{"compound": "(413) twin grain boundary of β-Sn", "method": "GGA-PBEsol", "remark": "the same calculation in r2SCAN missed its lab check; a lower structure may exist; may depend on the cell's size; sensitive to the k-points", "grain boundary energy [J/m²]": 0.218}
{"compound": "amorphous SiO₂ with 4.1 OH/nm²", "system": "(ethylcyclopentadienyl)(pyrrolyl)ruthenium adsorbed, 1.45 nm² surface unit cell, gas-phase pressure of 10 Pa", "method": "transition-state theory on r2SCAN+rVV10", "remark": "not checked against measurements; one patch of a glass that a learned potential made; the slab has a lower form", "log10 of the equilibrium fractional coverage by the intact molecule, ignoring reactions (250 °C)": -1.1}
{"compound": "Co/Si-terminated CoSi(100) with one Co atom 4.3 Å below the surface replaced by B", "system": "off-site relaxation of B", "method": "rev-vdW-DF2", "height of B above the clean surface's top atoms [Å]": -3.96, "displacement of B from the lattice site [Å]": 0.99, "distance from B to the nearest Co [Å]": 2.01, "distance from B to the nearest Si [Å]": 2.06, "Bader charge of B [e]": -0.61, "largest displacement of a host atom [Å]": 0.34}
{"compound": "short-circuited Mo(110)/Hf₀.₅Zr₀.₅O₂(001)/Mo(110) capacitor with a polar Pca2_1 film", "system": "8 cation planes thick, ordered alloy, bcc Mo strained to fit the film, abrupt single-domain model, polarization counted from cubic fluorite, with 1/6 O removed for each outermost cation at its top interface, polarized toward the top interface", "method": "TASK on r2SCAN+rVV10 geometries", "remark": "not checked against measurements", "out-of-plane electric field in the film (negative if it opposes the polarization) [MV/cm]": -0.8}
{"compound": "amorphous Al₂O₃ with 7.2 OH/nm²", "system": "reaction O-H* + Ru(tmm)(CO)3 → O-Ru(CO)3(tmm·H)* (Ru(tmm)(CO)3 = tricarbonyl(trimethylenemethane)ruthenium) at a full inhibitor layer of aniline (bound by aniline + OH* → C6H6N* + H2O; 4.5 per nm²), less one molecule per cell,, 1.11 nm² surface unit cell, gas-phase pressure of 10 Pa", "method": "transition-state theory on rev-vdW-DF2//r2SCAN+rVV10", "remark": "not checked against measurements; a surface atom is drawn up, over an unknown barrier; from a constrained structure, not a true saddle; one patch of a glass that a learned potential made; the final products' energy is unknown; the slab has a lower form; with estimated vibrations", "log10 of the net rate per site in s⁻¹, ignoring competing reactions (150 °C)": -40.3, "log10 of the net rate per site in s⁻¹, ignoring competing reactions (250 °C)": -32.9, "log10 of the net rate per site in s⁻¹, ignoring competing reactions (350 °C)": -27.9}
{"compound": "the aqueous equilibrium [TeO(OH)5]⁻ + C3H4O4 ⇌ [Te(C3H2O4)(OH)5]⁻ + H2O", "system": "ligand, in any protonation state: malonate", "method": "r2SCAN-D4/SMD//B3LYP-D4 with no outer waters", "remark": "not checked against measurements, and ωB97M-V/SMD's mean absolute error on binding constants is 8.1 log units", "log10 of the equilibrium constant at 25 °C": 3.4}
{"compound": "aqueous reaction between Si(CH₃)₃(NHSi(OH)₃) and H₂O yielding Si(CH₃)₃(NH₂) plus Si(OH)₄", "system": "pure water as a continuum only, non-dissociated solutes at 1 mol/L", "method": "LC-ωPBE-D3(BJ)/SMD//B3LYP-D4", "remark": "checked against only a few measurements", "Gibbs energy of reaction at 25 °C [kJ/mol]": -29.8}
{"compound": "L11 PtCu", "space_group": "R-3m", "system": "(0001) top surface, current along [11-20], single crystal with fully diffuse surfaces", "method": "r2SCAN + a Boltzmann size-effect model", "remark": "not checked against measurements; its bulk resistivity comes from a calculation that missed its lab check", "square-wire resistivity at 295 K (5 nm wide) [μΩ cm]": 9.91, "square-wire resistivity at 295 K (10 nm wide) [μΩ cm]": 6.84, "square-wire resistivity at 295 K (20 nm wide) [μΩ cm]": 5.09}
{"compound": "boron–selenium neutral-atom pair in isolation", "system": "most stable electronic state found, E = 0 for the dissociated atoms", "method": "scalar-relativistic MP2", "remark": "not checked against measurements", "interaction energy (0.1 Å apart) [eV]": 11781.8, "interaction energy (0.125 Å apart) [eV]": 8149.9, "interaction energy (0.15 Å apart) [eV]": 5880.5, "interaction energy (0.2 Å apart) [eV]": 3349.1, "interaction energy (0.25 Å apart) [eV]": 2104.9, "interaction energy (0.3 Å apart) [eV]": 1430.4}
{"compound": "Ga₂O₃ in the amorphous phase", "system": "Ga atom (bonded to 4 O; 3.20 Å from the defect) at interstitial H (charge -1; as H on metal; nearest metals Ga at 1.6 Å, Ga at 2.0 Å, Ga at 2.7 Å, Ga at 2.8 Å and Ga at 3.2 Å)", "method": "r²SCAN", "remark": "such values missed their lab check; a learned potential made the glass; usually not the lowest form at this charge", "quadrupole coupling C_Q of ⁷¹Ga [MHz]": 17.1, "field-gradient asymmetry η": 0.35}
{"compound": "single Pd atom on freestanding pristine monolayer TiS₂ in the 1T phase", "system": "saddle-point geometry for through-sheet diffusion", "method": "r2SCAN+rVV10", "deformation energy of the sheet [eV]": 2.52}
{"compound": "otherwise clean Si(001)-2×1 with one C atom at the nearest like top-layer site not bonded to the site", "system": "reaction SiH2Cl* → SiH2* + Cl* (decomposition of an adsorbed fragment; the group's Cl moves to a surface Si atom that is three or more bonds from its site, and its Si atom bonds to a surface Si atom that is two bonds from its site) at the two atoms of one dimer (Si-SiH2Cl and Si-Cl), 2.36 nm² slab cell", "method": "transition-state theory on RPBE//r2SCAN+rVV10", "remark": "r2SCAN+rVV10 missed its lab check on barriers; a state with two lone dangling bonds may have a lower, spin-polarized form", "log10 of the rate constant of crossing the barrier in s⁻¹ (400 °C)": 5.2, "log10 of the rate constant of crossing the barrier in s⁻¹ (600 °C)": 6.7, "log10 of the rate constant of crossing the barrier in s⁻¹ (800 °C)": 7.7, "log10 of the rate constant of crossing the barrier in s⁻¹ (1000 °C)": 8.3}
{"compound": "O-substituted wurtzite Al₀.₆₇Sc₀.₃₃N (anion-site fraction 12.5%) with compensating cation vacancies (cation-site fraction 4.17%)", "system": "zero external stress, random alloy modelled by one Al₃₀Sc₁₆N₄₂O₆ SQS, no domain walls", "method": "GGA-PBEsol", "remark": "the same calculation in r2SCAN+rVV10 missed its lab check", "piezoelectric constant d33 [pm/V]": 29.4, "piezoelectric constant d31 [pm/V]": -10.1, "piezoelectric constant d15 [pm/V]": -2.4, "piezoelectric constant d33,f of a clamped film (along c) [pm/V]": 15.46}
{"compound": "clean (010) face of orthorhombic NiSi (Pnma, shortest axis b)", "system": "Cl atom (bonded to Si of the surface) of reacted SiMeCl3 (split into CH3Cl2Si (on Ni and Si) and Cl (on Si)), areal coverage of 0.89 per square nanometer", "method": "r2SCAN ΔSCF on r2SCAN+rVV10 geometries", "remark": "not checked against measurements; the thin slab distorts; the surface is metastable, as it has a lower form; other products may be lower", "core-level Cl 2p3/2 binding-energy shift (relative to Cl bonded to Si in gaseous SiMeCl3, after adding the adsorbate-free surface's work function) [eV]": -2.82, "initial-state part of the Cl 2p3/2 shift (relative to Cl bonded to Si in gaseous SiMeCl3, after adding the adsorbate-free surface's work function) [eV]": -0.16, "final-state (screening) part of the Cl 2p3/2 shift (relative to Cl bonded to Si in gaseous SiMeCl3, after adding the adsorbate-free surface's work function) [eV]": -2.66}
{"compound": "K atom inserted into amorphous ZrO₂", "system": "q = +1 e, Fermi level in mid-gap, arithmetic mean over the global-minimum sites of the cells", "method": "r2SCAN+rVV10 on r2SCAN geometries", "remark": "not checked against measurements; a learned potential made the glass", "solution energy (against bulk K) [eV]": -1.72, "solution energy (against a free K atom) [eV]": -2.63}
{"compound": "atomic chlorine adsorbed as a layer on Ir(111)", "system": "simulation cell of 1.03 nm² in the surface plane", "method": "optB88-vdW//rev-vdW-DF2", "mean formation energy per adsorbate (1.0 per nm², against Cl2(g)) [eV]": -1.75, "mean formation energy per adsorbate (1.9 per nm², against Cl2(g)) [eV]": -1.73, "mean formation energy per adsorbate (3.9 per nm², against Cl2(g)) [eV]": -1.69, "mean formation energy per adsorbate (4.8 per nm², against Cl2(g)) [eV]": -1.67, "mean formation energy per adsorbate (6.8 per nm², against Cl2(g)) [eV]": -1.66, "mean formation energy per adsorbate (7.8 per nm², against Cl2(g)) [eV]": -1.65}
{"compound": "loss of one I atom from adsorbed SiFI₃ to the surface, forming SiFI₂* and I*, on Si-terminated TiSi₂ (C54) (111)", "method": "harmonic transition-state theory on rev-vdW-DF2", "remark": "this method missed its lab check on barriers", "log10 of the forward rate constant in s⁻¹ (200 °C)": 11.1, "log10 of the forward rate constant in s⁻¹ (300 °C)": 11.4, "log10 of the forward rate constant in s⁻¹ (400 °C)": 11.5, "log10 of the backward rate constant in s⁻¹ (300 °C, per site at unit coverages)": 0.6, "log10 of the reaction probability per collision from the gas (300 °C)": -0.6}
{"compound": "bare (0001) face of cobalt", "system": "reaction Ru(EtCp)2 → Ru(EtCp)* + EtCp* (Ru(EtCp)2 = bis(ethylcyclopentadienyl)ruthenium) at a full inhibitor layer of aniline (bound by aniline → C6H6N* + ½ H2; 2.0 per nm²), less one molecule per cell,, 1.47 nm² surface unit cell, gas-phase pressure of 10 Pa", "method": "transition-state theory on optB88-vdW//r2SCAN+rVV10", "remark": "not checked against measurements; from a constrained structure, not a true saddle; the top may be a constrained point on the way into the layer; with estimated vibrations", "log10 of the rate constant of the reaction from the adsorbed state in s⁻¹ (250 °C)": 7.4}
{"compound": "TiSi", "space_group": "Pnma", "system": "interstitial C", "method": "GGA-PBEsol", "remark": "not checked against measurements", "formation energy relative to that of C's most stable site (extreme Ti-rich limit, where a native defect costs no energy) [eV]": 1.75, "formation energy relative to that of C's most stable site (extreme Si-rich limit, where a native defect costs no energy) [eV]": 0.00, "formation energy relative to that of C's most stable site (chemical potentials midway between their two extremes) [eV]": 0.08}
{"compound": "gaseous BMe2(NMe2)", "system": "name: (dimethylamino)dimethylborane", "method": "binary-encounter-Bethe (BEB) theory on Hartree-Fock orbitals with an ωB97M-V threshold", "remark": "not checked against measurements", "electron-impact ionization rate coefficient (Maxwellian electrons, kT = 2 eV) [m³/s]": 3.1e-16, "electron-impact ionization rate coefficient (Maxwellian electrons, kT = 3 eV) [m³/s]": 2.5e-15, "electron-impact ionization rate coefficient (Maxwellian electrons, kT = 5 eV) [m³/s]": 1.8e-14, "electron-impact ionization rate coefficient (Maxwellian electrons, kT = 10 eV) [m³/s]": 9.9e-14}
{"compound": "F lattice diffusion in bcc W", "method": "r²SCAN", "remark": "this method missed its lab check", "activation energy including any defect formation [eV]": 0.96}
{"compound": "bond cleavage in gaseous MoHF₅⁻ yielding MoF₅⁻ and a neutral H atom", "method": "ωB97M-V//ωB97X-D3(BJ)", "remark": "not checked against measurements", "dissociation energy at 0 K [eV]": 1.54}
{"compound": "magnesium–chlorine neutral-atom pair in isolation", "system": "most stable electronic state found, E = 0 for the dissociated atoms", "method": "scalar-relativistic r2SCAN", "remark": "not checked against measurements", "interaction energy (0.125 Å apart) [eV]": 10366.9, "interaction energy (0.15 Å apart) [eV]": 7612.4, "interaction energy (0.2 Å apart) [eV]": 4440.4, "interaction energy (0.25 Å apart) [eV]": 2790.0, "interaction energy (0.3 Å apart) [eV]": 1871.4, "interaction energy (0.35 Å apart) [eV]": 1331.2}
{"compound": "interstitial F in amorphous InGaZnO4 of low density (5.24 g/cm³)", "system": "at a site where it rests at charge -1 as a fluoride ion, with F bonded to Zn at 1.96 Å, In at 2.17 Å, Fermi level at the conduction band minimum, against ½F2", "method": "HSE", "remark": "a learned potential made the glass; not checked against measurements; one site in one model", "formation energy (charge -1) [eV]": -3.31}